First-principles data

Q: What does hybrid DFT (HSE06) give for CrMnSb2O8 (space group Cmmm) (remark: not the ground state)?
A: The calculated largest eigenvalue gap in the neighborhood of the Fermi level is 2.003 eV, the calculated occupied-unoccupied gap is 2.003 eV and the max. atomic spin moment ms is 3.771 μ_B.

Task: estimate the evGW0@r2SCAN result for triclinic CaGe2O5.
Answer: calculated largest eigenvalue gap in the neighborhood of the Fermi level 5.487 eV and calculated occupied-unoccupied gap 5.487 eV